First-principles data

Os on an amorphous HfSiO4 substrate by DFT (r2SCAN) (remark: a learned potential made the glass; this method failed a lab check: effective work function on HfO₂) => gate electrode EWF 4.66 eV
Ge (100) covered by CsF (100), coincidence cell 4 by r2SCAN+rVV10 with HSE06 band edges => ΔE_v (film relative to the substrate) -4.35 eV, ΔE_c (film relative to the substrate) 2.33 eV
Ge/Si1−xGex (x = 0.03125) heterostructure on a (110) Si0.3125Ge0.6875 substrate by HSE06 + spin-orbit coupling => ΔE_c (second layer relative to the first layer) -0.405 eV, ΔE_v (first layer relative to the second layer) 0.698 eV, theoretical band gap E_g of the first layer 0.624 eV, theoretical band gap E_g of the second layer 0.918 eV
Pm-3m KMgF3(110) on Pmc21 ScAlN2(010) [wurtzite (10-10)], fit 2 by r2SCAN+rVV10 with HSE06 band edges => ΔE_v (film relative to the substrate) -5.27 eV, ΔE_c (film relative to the substrate) 0.315 eV
InB3O6 [Ibam], (010) surface by DFT (r2SCAN) => surface energy σ 0.55 J/m2
Ni3Sn4 (001) deposited on InGaAs2 (100) [zincblende (110)] by r2SCAN+rVV10 => minimum distance across the interface d_min 2.62 Å, dipole-induced potential shift at the interface -0.264 eV
Pt (110) on a La2Zr2O7 (110) substrate by r2SCAN+rVV10 with HSE06 band edges (remark: this method failed a lab check: a barrier's change between two metals on one substrate) => n-type Schottky barrier height 2.43 eV, p-type Schottky barrier height 3.12 eV
Sc3InN (100) deposited on NiSi3P4 (100) by r2SCAN+rVV10 => minimum distance across the interface d_min 2.48 Å, dipole-induced potential shift at the interface -1.77 eV
CuInS2 (101) covered by Se (10-10) by r2SCAN+rVV10 with HSE06 band edges => ΔE_v (film relative to the substrate) -0.260 eV, ΔE_c (film relative to the substrate) 0.126 eV
K3AuO (110) deposited on rhombohedral Al2O3 (01-12) by r2SCAN+rVV10 => ideal work of separation 1.21 J/m2, minimum distance across the interface d_min 1.79 Å, dipole-induced potential shift at the interface -4.92 eV
monoclinic CuScSeS [C2/m, #12] by DFT (r2SCAN) => atomic volume 19.6 Å3/atom
interface between Pt (001) and YTaO4 (−111) by r2SCAN+rVV10 (remark: this method failed a lab check: a work of adhesion's change between two substrates) => ideal work of separation 1.12 J/m2, min(W_sep, 2γ_metal) 1.12 J/m2, wetting angle 124 degrees
YbHg (110) deposited on Cu (110), coincidence cell 2 by r2SCAN+rVV10 => ideal work of separation 2.72 J/m2, minimum distance across the interface d_min 2.67 Å, contact potential -1.07 eV
R-3c TeO3(0001) on P63/mmc GaS(0001) by r2SCAN+rVV10 with HSE06 band edges => ΔE_v (film relative to the substrate) -2.92 eV, ΔE_c (film relative to the substrate) -2.05 eV
Bi2Te2Se on MoTe2 by r2SCAN+rVV10 (remark: unreliable, as it has next to no gap) => adhesion energy 15.4 meV/Å^2, van der Waals gap 3.75 Å, interface dipole (ID) 0.0728 eV
Fm-3m TiC(100) on Pm-3m Ca3PN(110) by r2SCAN+rVV10 with HSE06 band edges (remark: this method failed a lab check: a barrier's change between two metals on one substrate) => n-type Schottky barrier height 1.67 eV, p-type Schottky barrier height -0.0518 eV
LaMg (111) deposited on Sb2Te (0001) by r2SCAN+rVV10 => ideal work of separation 2.71 J/m2, minimum distance across the interface d_min 2.75 Å, contact potential -1.85 eV
Au (111) on a RbErO2 (0001) substrate by r2SCAN+rVV10 with HSE06 band edges (remark: this method failed a lab check: a barrier's change between two metals on one substrate; 4f levels left out) => n-type Schottky barrier height 4.36 eV, p-type Schottky barrier height 0.728 eV
cubic ZrO2 (111) covered by CsAgO (110) by r2SCAN+rVV10 with HSE06 band edges => ΔE_v (film relative to the substrate) 2.85 eV, ΔE_c (film relative to the substrate) 0.590 eV
Fm-3m Mg2Sn(110) on I-42d CuInS2(110) by r2SCAN+rVV10 => ideal work of separation 1.05 J/m2, minimum distance across the interface d_min 2.35 Å, dipole-induced potential shift at the interface -0.974 eV
Y2Ge2O7 (001) deposited on InI (010) by r2SCAN+rVV10 => minimum distance across the interface d_min 2.22 Å
Zn0.375Cd0.625Se/Zn0.375Cd0.1875Mg0.4375Se on InP(001) by HSE06 + spin-orbit coupling => ΔE_c (second layer relative to the first layer) 0.552 eV, ΔE_v (first layer relative to the second layer) 0.350 eV, theoretical band gap E_g of the first layer 1.62 eV, theoretical band gap E_g of the second layer 2.52 eV
Ge/Si on Si0.5625Ge0.4375(001) by HSE06 + spin-orbit coupling => ΔE_c (second layer relative to the first layer) -0.658 eV, ΔE_v (first layer relative to the second layer) 0.820 eV, theoretical band gap E_g of the first layer 0.672 eV, theoretical band gap E_g of the second layer 0.835 eV [lab value: the interface of Si with Ge: conduction band offset 0.24 eV (in size, 298 K, n-Ge on p-Si heterojunction, capacitance-voltage), valence band offset 0.17 eV (Ge's edge is the higher, (100) face, pseudomorphic, strained Si on Ge substrate; derived using calculated deformation potentials, core-level photoemission)]
NbTe4 (110) deposited on Ca2ZnN2 (110) by r2SCAN+rVV10 => minimum distance across the interface d_min 2.25 Å, dipole-induced potential shift at the interface 0.618 eV
rhombohedral Sb2Se3 [R-3m, #166] by r2SCAN+rVV10 => net magnetic moment μ 0.00 μB per atom
interface between Ir (111) and rutile-type TiO2 (110) by r2SCAN+rVV10 => interlayer distance at the interface 1.96 Å
La2O2S (0001) deposited on AlNbO4 (001) by r2SCAN+rVV10 => ideal work of separation 1.18 J/m2, minimum distance across the interface d_min 1.83 Å, dipole-induced potential shift at the interface -1.24 eV
TiSi2 (111) (Fddd) deposited on Au (100), coincidence cell 2 by r2SCAN+rVV10 => ideal work of separation 2.35 J/m2, minimum distance across the interface d_min 2.39 Å, contact potential -0.577 eV
BiSe2 (100) deposited on BaSnO3 (100) by r2SCAN+rVV10 => ideal work of separation 1.04 J/m2, minimum distance across the interface d_min 2.35 Å, dipole-induced potential shift at the interface 0.877 eV
AlB2-type YSi2 (10-11) deposited on 4H SiC (11-20) by r2SCAN+rVV10 (remark: this method failed a lab check: work of separation) => ideal work of separation 2.09 J/m2
monolayer BiITe stacked on monolayer In2Se3-up by HSE06 with r2SCAN's spin-orbit shift => theoretical band gap E_g of the bottom layer 1.50 eV, theoretical band gap E_g of the top layer 1.17 eV
Fm-3m ScSe(100) on Pnma Sb2Se3(100) by r2SCAN+rVV10 with HSE06 band edges (remark: this method failed a lab check: a barrier's change between two metals on one substrate) => n-type Schottky barrier height 0.0156 eV, p-type Schottky barrier height 1.33 eV